First-principles data

Formula & Symmetry & System & Theory & Remark & Result \\
\hline
non-crystalline In–Ga–Zn oxide with [In]:[Ga]:[Zn] = 1:1:2 & - & O atom (bonded to 2 Ga and 1 Zn at 1.80 to 2.07 Å), defect-free quenched configuration #2 & DFT (r2SCAN) & such values missed their lab check; a learned potential made the glass & ¹⁷O quadrupolar coupling constant C_Q 4.63 MHz; EFG asymmetry parameter η 0.69 \\
MgO(111) pre-hydroxylated to 13.1 bridging OH/nm², with 13.1 OH/nm² subsequently displaced by Cl & - & reaction OH(surface) + 1/2 Cl2(g) → Cl(surface) + 1/2 O2(g) + 1/2 H2(g), 0.92 nm² supercell & HSE06//r2SCAN+rVV10 & not checked against measurements; a rebuilt layer, which a real surface needn't reach & coverage-averaged reaction energy, 0 → this coverage 1.91 eV \\
W & Im-3m & Re on W's site at the top of the slip by 1/2[1-11] on (110) & DFT (r2SCAN) & not checked against measurements & E_seg at the site nearest the fault plane, negative for binding -0.218 eV; change in fault energy per 1% of sites, estimated for a dilute random solid solution -16.7 mJ/m² \\
F interstitial in amorphous In-Ga-O (In:Ga = 2:1) & - & fluoride site at q = -1, bond lengths F–Ga 1.98 Å, F–In 2.21 and 2.35 Å, Fermi level at the CBM, relative to ½F2 & HISS & a learned potential made the glass; not checked against measurements; one site in one model & charged-state formation energy (q = -1) -4.16 eV \\
the gas-phase ion-pair formation e⁻ + HfCl2(NH2)2 → HfCl2(NH2)⁺ + NH2⁻ + e⁻ & - & - & B2GP-PLYP-D3(BJ)//ωB97X-D3(BJ) & not checked against measurements & thermochemical threshold E_th(0 K) 11.06 eV \\
MeOH adsorbed on amorphous SiO2 with 4.1 F per nm² & - & molecular adsorbate, areal density 0.69 nm⁻² & HSE06-D3//r2SCAN+rVV10 & not checked against measurements; one small patch, and a learned potential made the glass; the surface is metastable, as it has a lower form & adsorption energy, negative when adsorption is favourable -0.39 eV \\
hydroxylated monoclinic ZrO2(001), with 7.5 bridging OH per nm² & - & reaction O-H* + Hf(NEtMe)4 → O-Hf(NEtMe)3* + HNEtMe (first ligand exchange), 1.07 nm² cell & r2SCAN+rVV10 & - & equilibrium length of the product's newly created Hf-O bond 1.95 Å \\
single Ge adatom on clean Si(100)-p(2×2) with buckled dimers & - & - & transition-state theory on PBEsol with r2SCAN+rVV10's prefactor & the same calculation in r2SCAN+rVV10 missed its lab check on barriers; probably depends on the cell's size & per-path rate constant for hopping in the direction with the second-lowest barrier at 25 °C 0.0033 s⁻¹; per-path rate constant for hopping in the direction with the second-lowest barrier at 100 °C 4.2 s⁻¹; per-path rate constant for hopping in the direction with the second-lowest barrier at 250 °C 15000 s⁻¹; per-path rate constant for hopping in the direction with the second-lowest barrier at 400 °C 1.4e+06 s⁻¹ \\
Mo & Im-3m & interstitial Cl, most stable site, Cl next to 4 Mo & DFT (r2SCAN) & rough, from a coarse k-mesh & defect relaxation volume 19.6 Å3 \\
amorphous InGaZnO4 (cooled at 270 K/ps) & - & Ga atom (bonded to 5 O; 3.07 Å from the defect) at interstitial H (charge +1; as a hydroxyl; nearest metals Ga at 2.4 Å, In at 2.6 Å, In at 2.8 Å, Zn at 2.9 Å and Ga at 3.1 Å) & LAK on r2SCAN geometries & such values missed their lab check; a learned potential made the glass & ⁷¹Ga quadrupolar coupling constant C_Q -16.4 MHz \\
SiO2 on strain-relaxed Si0.75Ge0.25(001) & - & mean line of the regular Si atoms inside the amorphous SiO2 in a stack & r2SCAN ΔSCF on HSE06 geometries & one small model of the interface; the alloy is an ordered stand-in; includes this model's interface dipole & Si 2p XPS binding energy from the valence-band edge of Si0.75Ge0.25, calibrated with one measured peak 103.84 eV \\
adsorbed layer of PF3 on Al-terminated NiAl(100) & - & supercell area of 1.0 nm² & harmonic free energies on RPBE//rev-vdW-DF2 & not checked against measurements; rough, and ignores reactions & θ_eq at 300 °C and 10 Pa PF3 1.0 per nm²; θ_eq at 400 °C and 10 Pa PF3 0.0 per nm² \\
heavily nitrogen-doped silicon (Fd-3m, 3.12% of sites substituted, 1.5×10²¹ cm⁻³) & - & periodic dopant array, charge state q = 0, cell fixed to the undoped r2SCAN lattice, local symmetry 3m, no SOC & TASK on r2SCAN geometries & not checked against measurements; another form is close in energy, and other methods may prefer it & energy shift of the top of the valence band on doping, with the cores of the host atoms lined up -0.073 eV; VBM spectral weight 80 %; atom-projected weight of N at the valence band edge E_V 3.5 %; exchange splitting of the valence band maximum (minority minus majority spin) -0.034 eV; conduction-band shift ΔE_c relative to the undoped crystal, aligned at the host cores -0.022 eV; unfolded spectral weight of the conduction band minimum 52 % \\
amorphous Al2O3 film surface with an areal OH density of 7.2/nm² & - & reaction MoOF4 → MoOF3* + F* (with one of the surface's OH pulled off it and onto the Mo), surface cell area 1.11 nm² & optB88-vdW//r2SCAN+rVV10 & r2SCAN+rVV10 missed its lab check on barriers; one patch of a glass that a learned potential made; the slab has a lower form & transition-state energy relative to the separated reactants -0.54 eV \\
ClF3 on the clean Ti-terminated TiN(111) surface & - & coverage 1.08 per nm², reacted: split into Cl (on Ti) and 3 × F (on Ti), 3 Cl-F bonds opened & vdW-DF2 & - & shortest Cl-Ti bond length between adsorbate and surface 2.53 Å \\
polar orthorhombic (Pca21) Hf0.5Zr0.5O2 with Zn on 9.38% of the cation sites and compensating vacancies on 4.69% of the O sites & - & relaxed lattice parameters and positions (zero stress), one Zr15Hf14Zn3O61 SQS, no configurational averaging & HSE06 on r2SCAN+rVV10 geometries & not checked against measurements & calculated energy gap (counting any defect levels) 5.03 eV \\
single gas-phase pair of neutral H and Ir atoms & - & lowest state found, head-on (180° c.m. scattering), c.m. energies & scalar-relativistic Hartree-Fock & not checked against measurements & classical turning point at 300 eV 0.3739 Å; classical turning point at 1000 eV 0.2244 Å; classical turning point at 3000 eV 0.1307 Å \\
SiH2I adsorbed on tetragonal MoSi2(110) with mixed Mo/Si termination & - & - & rev-vdW-DF2 & some starts fell apart, so it may be short-lived & Bader charge on the adsorbate (net) -0.31 e; adsorption-induced work function change at a coverage of one adsorbate per 1.25 nm² 0.26 eV; highest harmonic wavenumber of the adsorbate 2077 cm-1 \\
reaction Ir(O2CH)(g) + e⁻ → Ir(g) + O2CH⁺(g, rearranged) + 2e⁻ & - & - & B2GP-PLYP-D3(BJ)//ωB97X-D3(BJ) & not checked against measurements; a ground state's spin is unsure & thermochemical threshold E_th(0 K) 10.62 eV \\
V_O with added N near the a-HfO2/a-InGaZn4O7 interface & - & at a depth of 1.0 Å in amorphous HfO2 from interface 1 & hybrid DFT (HSE06) & one site in one model; this method missed its lab check & isotropic hyperfine coupling constant A_iso of the 14N nucleus with the most spin density, charge state +2 29.7 MHz \\
wurtzite GaN & P63mc & Ga on N's site, charge +4 & DFT (r2SCAN) & - & atoms-in-molecules (AIM) charge of one gallium atom 0.7 Å from the defect's center 0.61 e; average net Bader charge of 2 gallium atoms at a distance of 2.3 Å from the defect centre 1.43 e; atoms-in-molecules (AIM) charge of one gallium atom 2.5 Å from the defect's center 1.50 e; average net Bader charge of 2 nitrogen atoms at a distance of 2.6 Å from the defect centre -1.60 e; atoms-in-molecules (AIM) charge of one gallium atom 2.9 Å from the defect's center 1.50 e; average net Bader charge of 2 nitrogen atoms at a distance of 2.9 Å from the defect centre -1.58 e \\
rutile TiO2 with 2 Ga for Ti and 1 O vacancy in 8 formula units & - & lowest arrangement found, (001) film at -2% biaxial strain, space group Cm & r2SCAN+rVV10 & not checked against measurements & average Ga bond length 1.911 Å; min. Ga bond length 1.869 Å; ECoN(Ga) 5; greatest distance of any Ga atom from its ideal site 0.34 Å; average Ti bond length 1.931 Å; min. Ti bond length 1.754 Å \\
In-substituted m-phase ZrO2 (P21/c) with an In cation fraction of 6.25% and a compensating O-vacancy fraction of 1.56% & - & relaxed lattice parameters and positions (zero stress), one Zr30In2O63 SQS, no configurational averaging & DFT (r2SCAN) & not checked against measurements & shortest pseudocubic lattice parameter 5.164 Å; middle pseudocubic lattice parameter 5.221 Å; long-axis lattice parameter of the pseudocubic cell 5.339 Å \\
gas-phase dissociative ionization e⁻ + Zr(MeCp)Me(OMe) → Zr(MeCp)Me⁺ + OCH3 + 2 e⁻ & - & - & ωB97M-V//ωB97X-D3(BJ) & not checked against measurements & thermochemical threshold E_th(0 K) 10.73 eV \\
gas-phase dissociative ionization e⁻ + V(O)Me3 → V(O)Me2 + CH3⁺ + 2 e⁻ & - & - & ωB97M-V//ωB97X-D3(BJ) & not checked against measurements; unsure, as CCSD(T) disagrees & thermochemical threshold E_th(0 K) 12.06 eV \\
monoclinic HfO2 & - & C on the O site paired with Si on the Hf site, charge +4, at a 3-fold site of O, C1 symmetry, local vibrational mode: the highest of 3, mainly a stretch of O-C & DFT (r2SCAN) & its lab check passed, but had no case like this & harmonic isotope shift ν(¹³C) − ν(¹²C) for substitution of the defect C atom -36.9 cm-1; harmonic isotopic shift on replacing ¹⁶O with ¹⁸O at a site 1.26 Å from the defect's C -30.2 cm-1 \\
oxygen-doped wurtzite AlN (6.25% of the anion sites) with 2.08% compensating cation vacancies & - & (0001) film at +3% biaxial strain, Al47N45O3 cell, single domain & DFT (r2SCAN) & not checked against measurements & piezoelectric stress coefficient e33 2.08 C/m2; piezoelectric stress coefficient e31 -0.52 C/m2; piezoelectric stress coefficient e15 -0.12 C/m2; effective piezoelectric stress coefficient e31,f of a clamped film -1.28 C/m2 \\
glassy In2O3 & - & O atom (bonded to 3 In at 2.08 to 2.22 Å), defect-free quenched configuration #3 & DFT (r2SCAN) & such values missed their lab check; a learned potential made the glass & ¹⁷O quadrupolar coupling constant C_Q 5.42 MHz; EFG asymmetry parameter η 0.47 \\
gaseous PMe2(OSiMe3) & - & name: dimethyl(trimethylsiloxy)phosphine & B2GP-PLYP-D3(BJ)//ωB97X-D3(BJ) & not checked against measurements & VIE 8.25 eV; IE_ad 7.33 eV \\
surface reaction Ta(NH3)I(a) → Ta(NH3)(a) + I(a) on the N termination of ε-TaN(10-11) & - & - & rev-vdW-DF2 & - & tantalum-iodine distance in the activated complex (bond being broken) 3.27 Å; ν_imag of the transition state (magnitude, slab frozen) 31 cm-1; Bader charge on the adsorbate in the transition state (net) 0.62 e; zero-point vibrational energy correction to the forward reaction barrier -0.01 eV \\
the aqueous conversion of [WF5(OH)] (octahedral, singlet) to [WF5(OH)(H2O)] (pentagonal bipyramidal, singlet) & - & balanced by liquid water & ωB97M-V/SMD//B3LYP-D4 with no outer waters & not checked against measurements & ΔG° at 25 °C 21.7 kJ/mol \\
gas-phase abstraction Ir(EtCp)(cod) + CH3 → Ir(cyclo[CH2CH2CHCHCH2CHCHCH])(EtCp) + CH4 & - & cod: 1,5-cyclooctadiene & transition-state theory with Eckart tunneling on ωB97M-V//ωB97X-D3(BJ) & not checked against measurements & common logarithm of the high-pressure limiting rate coefficient in cm³ molecule⁻¹ s⁻¹ at 100 °C -17.8; common logarithm of the high-pressure limiting rate coefficient in cm³ molecule⁻¹ s⁻¹ at 200 °C -16.9; common logarithm of the high-pressure limiting rate coefficient in cm³ molecule⁻¹ s⁻¹ at 300 °C -16.3; common logarithm of the high-pressure limiting rate coefficient in cm³ molecule⁻¹ s⁻¹ at 400 °C -15.8 \\